Simulation summary

r²SCAN+U gives MgV₂O₆ (space group #15) a density of 2.59 g/cm³.

r²SCAN+rVV10 predicts that Hg₂TeI₂ (space group #198) has a density of 6.62 g/cm³, an energy above competing phases of 55 meV/atom and a cohesive energy of 1.63 eV/atom.

r²SCAN gives ZrNb₂N (space group #129) a density of 7.97 g/cm³, an energy above competing phases of 12 meV/atom, a cohesive energy of 6.78 eV/atom and a states at Fermi level of 0.82 per eV per atom.

Experiment gives Lu2O3 (bcc, Ia-3) a density of 9.42 g/cm³. r²SCAN gives monoclinic Lu₂O₃ a density of 10.28 g/cm³, an energy above competing phases of 43 meV/atom and a cohesive energy of 7.25 eV/atom.

r²SCAN+rVV10 predicts that AsTe₂ (space group #164) has a density of 6.30 g/cm³ and a cohesive energy of 2.67 eV/atom.

r²SCAN+rVV10 predicts that CaMgP8 (space group C2221) has a density of 2.45 g/cm³, an energy above competing phases of 39 meV/atom and a cohesive energy of 3.72 eV/atom.

r²SCAN predicts that ZnIn3S4 (space group R-3m) has a density of 4.18 g/cm³, an energy above competing phases of 75 meV/atom and a cohesive energy of 3.26 eV/atom.

Experimentally, CoSbSe (marcasite type, Pnnm) has a density of 7.68 g/cm³ (298 K, X-ray density). r²SCAN predicts that CoSbSe (space group #61) has a density of 7.85 g/cm³, an energy above competing phases of 8 meV/atom and a cohesive energy of 3.56 eV/atom.

GGA-PBEsol gives Fr₂GeO₃ (space group #64) a density of 6.88 g/cm³ and an energy above competing phases of 16 meV/atom.

r²SCAN predicts that Li₃Mg₂ZnAs₃ (space group #156) has a density of 3.55 g/cm³ and a cohesive energy of 2.82 eV/atom.

r²SCAN predicts that MgRhIn (space group I4mm) has a density of 7.74 g/cm³, an energy above competing phases of 81 meV/atom, a cohesive energy of 3.62 eV/atom and a states at Fermi level of 0.36 per eV per atom.

r²SCAN predicts that Ca₉Pd (space group #162) has a density of 1.94 g/cm³, an energy above competing phases of 12 meV/atom, a cohesive energy of 2.44 eV/atom and a states at Fermi level of 1.01 per eV per atom.

r²SCAN+rVV10 predicts that BeGa₂GeN₄ (space group #7) has a density of 5.65 g/cm³, an energy above competing phases of 10 meV/atom and a cohesive energy of 4.91 eV/atom.

revTPSS predicts that Ta2VRh (space group Fm-3m) has a density of 13.95 g/cm³ and a states at Fermi level of 0.53 per eV per atom.

r²SCAN gives MgCd2ZnSb4 (space group P21) a density of 5.96 g/cm³, an energy above competing phases of 32 meV/atom and a cohesive energy of 2.09 eV/atom.

r²SCAN gives Mn₄Fe₃Co₈Ge (space group #221) a density of 8.40 g/cm³, an energy above competing phases of 24 meV/atom, a cohesive energy of 4.49 eV/atom and a states at Fermi level of 0.34 per eV per atom.